Simulation summary

HgAg2SeI2 (Cmc21, no. 36); r2SCAN; mean electron effective mass 0.26 electron masses